Q: What does PBEsol ΔSCF on r²SCAN+rVV10 geometries give for a C atom (in C5H12CuSi; bonded to H, C, Si and Cu) of the adsorbed product of the step O-H* + Cu(hfac)(vtms) → O-Cu(vtms)* + Hhfac (vtms = vinyltrimethylsilane) on hydroxylated monoclinic HfO2(-111), with 2.3 terminal OH and 2.3 bridging OH per nm² (coverage 0.76 per nm²) (remark: not checked against measurements; the product may have lower forms; less sure, as electrons probably drifted into a level that the hole pulls down)?
A: The core-level C 1s binding-energy shift (relative to C bonded to H, C, Si and Cu in gaseous Cu(hfac)(vtms)) is -0.84 eV.

Task: estimate the CCSD(T) with a fixed core hole on r²SCAN+rVV10 geometries result for a C atom (bonded to H, C and S; one of 2 alike) of gaseous thiophene (isolated molecular species).
Answer: shift in C 1s core ionisation energy relative to carbon attached to 4 H in CH4 gas -0.09 eV